DFT results

rVV10 gives C$_{8}$H$_{4}$N$_{2}$Se$_{2}$ (space group P2$_{1}$/c, no. 14) (with the lattice vectors of C$_{8}$H$_{4}$N$_{2}$S$_{2}$) a hole eff. mass (directional harmonic avg.) of 2.264 mₑ.
BEEF-vdW gives CsHgN$_{3}$O$_{6}$ (space group R3, no. 146) (remark: doubtful) a hole eff. mass (directional harmonic avg.) of 1.636 mₑ.
r2SCAN+D3(BJ) gives C$_{4}$H$_{12}$F$_{4}$O$_{2}$Se$_{2}$Sn$_{2}$ (space group P$\bar{1}$, no. 2) a hole eff. mass (directional harmonic avg.) of 2.291 mₑ.
rev-vdW-DF2 gives ZrMo$_{2}$S$_{8}$ (space group P$\bar{3}$m1, no. 164) a hole eff. mass (directional harmonic avg.) of 0.668 mₑ.